Computed values

RuSi (space group Pm-3m, no. 221), freestanding (110) thin film (t = 0.41 nm), thickness 2 ML, temperature 300 K, current direction [001] / RPBE on rescaled r²SCAN geometries (remark: not checked against measurements) / width-normalised Sharvin conductance G<sub>Sh</sub>/W 5.04 G₀/nm / Sharvin conductance per unit cross section G<sub>Sh</sub>/A 0.936 ×10¹⁵ S/m² / area-normalized ballistic conductance relative to bulk 2.11 / σ/σ<sub>bulk</sub> (same constant τ) 0.937
a regular Al-O bond near the interface of amorphous Al2O3 on bixbyite In2O3(001), 2.8 Å into the amorphous Al2O3 from interface 1, total charge 0, reaction: Al-O + H2 → Al-H + H-O / HISS + transition-state theory with a kT/h prefactor (remark: one path at one site in one model; the bonds that change differ from those named; not checked against measurements) / log10 of the forward rate constant (s⁻¹) from the ZPE-corrected barrier at 125 °C 1.4 / log10 of the forward rate constant (s⁻¹) from the ZPE-corrected barrier at 400 °C 6.3 / base-10 logarithm of the reverse rate constant (s⁻¹) including zero-point energy at 125 °C 4.2 / base-10 logarithm of the reverse rate constant (s⁻¹) including zero-point energy at 400 °C 8.0
one iridium atom incorporated on the silicon sublattice of NiSi at 4.9 Å below the Ni/Si-terminated (111) face, unit cell with b < a < c / BEEF-vdW on rescaled rev-vdW-DF2 geometries (remark: the same calculation in rev-vdW-DF2 missed its lab check on pure metals) / substitution energy of Ir for Si relative to bulk Ir and bulk Si 1.84 eV
bare Ru(0001), reaction [I]* + HfCl4 → Cl* + [I]HfCl3 at a full inhibitor layer of iodoethane (bound by EtI → C2H4* + I* + ½ H2; 2.5 per nm²), 1.57 nm² cell, gas at 10 Pa / transition-state theory on rev-vdW-DF2//r²SCAN+rVV10 (remark: not checked against measurements; no saddle was found; the products lie above the transition state; with estimated vibrations) / log10 of the site-normalized net reaction rate in s⁻¹ at 150 °C, with competing channels neglected -11.1 / log10 of the site-normalized net reaction rate in s⁻¹ at 250 °C, with competing channels neglected -8.1 / log10 of the site-normalized net reaction rate in s⁻¹ at 350 °C, with competing channels neglected -6.0
cubic CaF<sub>2</sub>, P<sub>Ca</sub> defect, best-case growth conditions for incorporation, μ_P = 0 eV and μ_Ca = -5.93 eV with the elemental standard states as zero / r²SCAN with HSE06 band edges (remark: not checked against measurements) / E<sub>f</sub>(q = +2, E<sub>F</sub> = E<sub>VBM</sub>) -4.54 eV / E<sub>f</sub>(q = +1, E<sub>F</sub> = E<sub>VBM</sub>) -1.59 eV / E<sub>f</sub>(q = 0, E<sub>F</sub> = E<sub>VBM</sub>) 3.98 eV / E<sub>f</sub>(q = -1, E<sub>F</sub> = E<sub>VBM</sub>) 10.26 eV / E<sub>f</sub>(q = -2, E<sub>F</sub> = E<sub>VBM</sub>) 17.00 eV / formation energy (E<sub>F</sub> = E<sub>g</sub>/2) 3.14 eV
C54-Si<sub>2</sub>Ti, interstitial carbon diffusion, path: the lowest for long-range travel along one line / PBEsol (remark: not checked against measurements) / diffusion barrier 1.02 eV
Pca2_1 ZrO<sub>2</sub> (011) slab in vacuum (8 cation layers), polar c axis, F⁻ adsorption on the positive face and F-for-O substitution on the negative face, 1 of each per 38 Å² surface cell / LDA on r²SCAN+rVV10 geometries (remark: not checked against measurements; rough, as the bare film leaves this phase) / formation energy per surface charge pair from the bare film and HF, with H<sub>2</sub>O as byproduct (negative values are favorable) -1.924 eV
clean Co(0001) surface, reaction HfCl4 → HfCl3* + Cl*, in-plane cell area 0.84 nm², pressure of the gas 10 Pa / transition-state theory on optB88-vdW//r²SCAN+rVV10 (remark: r2SCAN+rVV10 missed its lab check on sticking probabilities; the product can fall back, so it assumes a further step that takes 1 s) / log10 of the site-normalized net reaction rate in s⁻¹ at 150 °C, with competing channels neglected 0.5 / log10 of the site-normalized net reaction rate in s⁻¹ at 250 °C, with competing channels neglected 0.5 / log10 of the site-normalized net reaction rate in s⁻¹ at 350 °C, with competing channels neglected 0.4 / log10 of the site-normalized net reaction rate in s⁻¹ at 450 °C, with competing channels neglected -0.1